{"compound": "clean rutile SnO₂ (110) surface", "system": "ordered monolayer of the thiol C12H23F3S (R-SH → RS* + H*, R = 12,12,12-trifluorododecyl, H* on a surface anion)", "method": "rev-vdW-DF2", "remark": "this kind of calculation missed its lab check; sensitive to the slab's thickness", "packing density with the lowest energy per molecule among 2.33, 3.11 and 4.66 [molecules/nm²]": 2.33}